formula, case, functional, remark, result
(1̄11) face of bare monoclinic HfO₂, "ordered monolayer of the thiol C6HF5S (R-SH → RS* + H*, R = pentafluorophenyl, H* on a surface anion), coverage 3.44 molecules nm⁻², 3 per surface cell", r2SCAN+rVV10 on rev-vdW-DF2 geometries, not checked against measurements, "reaction energy per molecule (from the uncoated surface and the gas, negative if favourable) -1.93 eV"
pristine (110) facet of Mo, "ordered monolayer of the alkyne C20H38 (R-C≡CH → RCC* + ½ H2, R = octadecyl), coverage 4.09 molecules nm⁻², 2 per surface cell", rev-vdW-DF2, not checked against measurements, "reaction energy per molecule (from the uncoated surface and the gas, negative if favourable) -4.81 eV; reaction energy per area (from the uncoated surface and the gas, negative if favourable) -19.7 eV/nm²; work function of the uncoated surface 4.83 eV"
pristine (0001) facet of Ru, "ordered monolayer of the thiol C4H10S (R-SH → RS* + ½ H2, R = butyl), coverage 5.29 molecules nm⁻², 1 per surface cell", rev-vdW-DF2, not checked against measurements, "reaction energy per molecule (from the uncoated surface and the gas, negative if favourable) -2.41 eV; reaction energy per area (from the uncoated surface and the gas, negative if favourable) -12.7 eV/nm²; work function of the uncoated surface 5.33 eV"
pristine (111) facet of Cu, "ordered monolayer of the alkyne C20H38 (R-C≡CH → RCC* + ½ H2, R = octadecyl), coverage 3.64 molecules nm⁻², 1 per surface cell", rev-vdW-DF2, not checked against measurements, "reaction energy per molecule (from the uncoated surface and the gas, negative if favourable) -2.18 eV; reaction energy per area (from the uncoated surface and the gas, negative if favourable) -7.9 eV/nm²; work function of the uncoated surface 5.07 eV"
"hydroxyl-terminated α-Al₂O₃(0001) (bridging OH, 15.3 nm⁻²)", "ordered monolayer of the aminosilane C14H16F17NSi (O-H* + R-SiMe2(NMe2) → O-SiMe2R* + HNMe2, R = 1H,1H,2H,2H-perfluorodecyl), coverage 3.41 molecules nm⁻², 2 per surface cell", rev-vdW-DF2, not checked against measurements, "reaction energy per molecule (from the uncoated surface and the gas, negative if favourable) 0.86 eV; reaction energy per area (from the uncoated surface and the gas, negative if favourable) 2.9 eV/nm²"
pristine (0001) facet of Co, "ordered monolayer of the thiol C4H10S (R-SH → RS* + ½ H2, R = butyl), coverage 5.44 molecules nm⁻², 2 per surface cell", BEEF-vdW on rev-vdW-DF2 geometries, not checked against measurements, "reaction energy per molecule (from the uncoated surface and the gas, negative if favourable) -1.43 eV; work function of the uncoated surface 5.14 eV"
anatase-type TiO₂ with a clean exposed (101) plane, "ordered monolayer of the alcohol C12H26O (R-OH → RO* + H*, R = dodecyl, H* on a surface anion), coverage 2.58 molecules nm⁻², 1 per surface cell", BEEF-vdW on rev-vdW-DF2 geometries, "not checked against measurements; protons moved, so the layer isn't quite the equation's product", "reaction energy per molecule (from the uncoated surface and the gas, negative if favourable) -1.49 eV"
pristine (110) facet of W, "ordered monolayer of the thiol C8H18S (R-SH → RS* + ½ H2, R = octyl), coverage 4.72 molecules nm⁻², 1 per surface cell", rev-vdW-DF2, not checked against measurements, "reaction energy per molecule (from the uncoated surface and the gas, negative if favourable) -2.96 eV; reaction energy per area (from the uncoated surface and the gas, negative if favourable) -13.9 eV/nm²; work function of the uncoated surface 5.09 eV"
(001) face of bare monoclinic WO₃, "ordered monolayer of the phosphonic acid C12H24F3O3P (R-PO(OH)2 → RPO3H* + H*, R = 12,12,12-trifluorododecyl, H* on a surface anion), coverage 3.69 molecules nm⁻², 2 per surface cell", BEEF-vdW on rev-vdW-DF2 geometries, "not checked against measurements; protons moved, so the layer isn't quite the equation's product", "reaction energy per molecule (from the uncoated surface and the gas, negative if favourable) -2.13 eV"
pristine TiN(100), "ordered monolayer of the alkyne C10H18 (R-C≡CH → RCC* + ½ H2, R = octyl), coverage 3.2 molecules nm⁻², 2 per surface cell", optB88-vdW on rev-vdW-DF2 geometries, not checked against measurements, "reaction energy per molecule (from the uncoated surface and the gas, negative if favourable) -1.23 eV"